First-principles data

Formula & Symmetry & Case & Functional & Remark & Mean electron effective mass [m_e] \\
\hline
In3Al2P3As2 & R3m, rhombohedral & - & PBE & - & 0.06 \\
SnGeSi2O8 & C2, monoclinic & - & PBE & - & 0.64 \\
Zr2N2ClBr & R3m, rhombohedral & - & LDA & - & 0.87 \\
Ge2SSe & Pmc21 & sheet, 4 layers & PBEsol & - & 1.90 \\
InGaSeTe & R3m, rhombohedral & two-dimensional crystal, 3 layers & r2SCAN & doubtful & 0.15 \\
calcium lead iodide CaPb3I8 & P-3m1, trigonal & - & r²SCAN+rVV10 & - & 0.44 \\
LuScGe2O7 & C2, monoclinic & - & vdW-DF & - & 0.49 \\
magnesium zinc cadmium telluride Mg3Zn2CdTe6 & P31m, trigonal & - & PBE & - & 0.11 \\